Computed values

Crystal	Symmetry	System	Functional	Remark	Result
TiMo3Al12	Cm, monoclinic	-	PBEsol	doubtful: the average over energy may be far from the value at the Fermi level itself, and can even change the other way	average DOS within approximately ±0.4 eV of the Fermi level 0.387 states/eV per atom
Ba2AuIn4Ge3	P-4m2, tetragonal	-	r2SCAN+SOC	-	average DOS within approximately ±0.4 eV of the Fermi level 0.356 states/eV per atom
HfZr2NbZn8	Cm, monoclinic	-	r²SCAN	-	average DOS within approximately ±0.4 eV of the Fermi level 0.861 states/eV per atom
RuWO5	Amm2, orthorhombic	Se dopant on an O site (next to 2 Ru and 1 W), site fraction 1/20	r2SCAN-L	doubtful: the cells may differ in a second way, such as a distortion that only some of them made, so their differences needn't come from the stated change	average DOS within approximately ±0.4 eV of the Fermi level 0.238 states/eV per atom
1T-vanadium(IV) telluride	-	-	BEEF-vdW	-	average DOS within approximately ±0.4 eV of the Fermi level 0.845 states/eV per atom; electron spin polarization in an energy window around EF 62.74 %; largest on-site spin moment 1.353 μB
copper monoxide (CuO)	P4_2/mmc, tetragonal	S dopant on an O site, site fraction 1/16	r²SCAN	doubtful: a missing or small moment may come from starting with too little spin, or none	average DOS within approximately ±0.4 eV of the Fermi level 0.547 states/eV per atom
Mn8In	I4/mmm, tetragonal	-	WC	-	average DOS within approximately ±0.4 eV of the Fermi level 1.242 states/eV per atom
Sc2Ir5B2Si	P4/mbm, tetragonal	neutral antisite Sc on the Ir sublattice (4-fold site), periodic cell with 40 atoms	HSE06	-	average DOS within approximately ±0.4 eV of the Fermi level 0.187 states/eV per atom